DFT results

r²SCAN run on In-Zn-O in the amorphous phase (In:Zn at. ratio 1:5), Zn atom (bonded to 4 O; 3.73 Å from the defect) at an O vacancy holding one H (charge +1; as H on metal; the missing O was bonded to 1 In and 3 Zn; nearest metals In at 2.0 Å, Zn at 2.1 Å, Zn at 2.3 Å, Zn at 3.1 Å and Zn at 3.2 Å) (remark: not checked against measurements; a learned potential made the glass; without the cell's charged background, about 0.2 eV higher per unit of positive charge; with the core hole its sign may differ) finished: initial-state contribution to the Zn 1s binding energy shift from the average over Zn atoms in the defect-free film = 0.17 eV, change in the atom's initial-state Zn 1s binding energy on introducing the defect = -0.31 eV
r²SCAN run on amorphous InGaZnO4 (cooled at 3 K/ps), Zn atom (with a share of the trapped electrons; neighbours O at 1.96, 2.21 and 2.31 Å; nearest metal Zn at 2.53 Å; 1.57 Å from the defect) at an O vacancy with one H 3.4 Å away (charge -1; as H on metal; the missing O was bonded to 2 Ga and 2 Zn; the metals nearest to the vacant site are Zn at 1.3 Å, Zn at 1.6 Å, Ga at 2.3 Å, In at 2.8 Å and Ga at 3.2 Å) (remark: not checked against measurements; a learned potential made the glass; it may ionize in a larger cell; metals trap two of the electrons, and in HSE06 such forms are almost never as stable as charge +1; without the cell's charged background, about 0.2 eV higher per unit of positive charge; with the core hole its sign may differ) finished: initial-state contribution to the Zn 1s binding energy shift from the average over Zn atoms in the defect-free film = 0.47 eV, change in the atom's initial-state Zn 1s binding energy on introducing the defect = 0.23 eV
r²SCAN run on amorphous In-Zn oxide (In:Zn = 1:3), Zn atom (bonded to 4 O; 2.99 Å from the defect) at interstitial H (charge -1; as H on metal; nearest metals Zn at 1.7 Å, Zn at 1.8 Å, Zn at 2.4 Å, Zn at 3.0 Å and Zn at 3.3 Å) (remark: not checked against measurements; a learned potential made the glass; it may ionize in a larger cell; usually not the lowest form at this charge; without the cell's charged background, about 0.2 eV higher per unit of positive charge; with the core hole its sign may differ) finished: initial-state contribution to the Zn 1s binding energy shift from the average over Zn atoms in the defect-free film = 0.18 eV, change in the atom's initial-state Zn 1s binding energy on introducing the defect = -0.02 eV
r²SCAN run on In-Zn-O in the amorphous phase (In:Zn at. ratio 1:2), Zn atom (bonded to 4 O; 3.57 Å from the defect) at an O vacancy holding two H (charge 0; as two H on metals; the missing O was bonded to 1 In and 3 Zn; nearest metals Zn at 1.8 Å, In at 1.8 Å, Zn at 2.2 Å, Zn at 2.7 Å and In at 3.2 Å) (remark: not checked against measurements; a learned potential made the glass; with the core hole its sign may differ) finished: initial-state contribution to the Zn 1s binding energy shift from the average over Zn atoms in the defect-free film = 0.10 eV, change in the atom's initial-state Zn 1s binding energy on introducing the defect = -0.12 eV